Computed values

indium gallium oxide (amorphous, 1 In per 2 Ga), In atom (bonded to 6 O; 3.25 Å from the defect) at an O vacancy holding one H (charge -1; as H on metal; the missing O was bonded to 1 In and 3 Ga; nearest metals Ga at 1.7 Å, Ga at 1.9 Å, Ga at 2.2 Å, In at 2.5 Å and Ga at 3.4 Å) by DFT (r2SCAN) (remark: such values missed their lab check, which had only other elements; a learned potential made the glass; it may ionize in a larger cell; metals trap two of the electrons, and in HSE06 such forms are almost never as stable as charge +1) -> C_Q(¹¹⁵In) -170 MHz, asymmetry ηQ of the quadrupole coupling tensor 0.20
amorphous 1:4:1 indium-gallium-zinc oxide, In atom (bonded to 5 O at 2.06 to 2.20 Å), melt-quench model no. 3, without defects by LAK on r2SCAN geometries (remark: such values missed their lab check, which had only other elements; a learned potential made the glass) -> C_Q(¹¹⁵In) 289 MHz
amorphous In-Zn oxide (In:Zn = 5:1), In atom (bonded to 5 O; 3.23 Å from the defect) at an O vacancy holding one H (charge +1; as H on metal; the missing O was bonded to 4 In; nearest metals In at 2.0 Å, In at 2.3 Å, In at 2.5 Å, In at 2.9 Å and Zn at 3.4 Å) by HSE06 on r2SCAN geometries (remark: such values missed their lab check, which had only other elements; a learned potential made the glass) -> C_Q(¹¹⁵In) 187 MHz
amorphous In-Ga-Zn oxide (In:Ga:Zn = 3:1:1), In atom (bonded to 7 O at 2.13 to 2.62 Å), defect-free, quenched sample 7 by r2SCAN with semicore states (remark: such values missed their lab check, which had only other elements; a learned potential made the glass) -> C_Q(¹¹⁵In) -183 MHz